Calculated properties

Within r²SCAN, rhombohedral NaMg4As3 (No. 166) is found to have a hole mass (in the ab plane) of 0.81 m_e and a hole mass (along c) of 3.5 m_e.

rhombohedral Li4Ti3S8 (No. 166) was studied in r²SCAN, where its electron mass (in the ab plane) equals 0.47 m_e and its electron mass (along c) equals 4.7 m_e.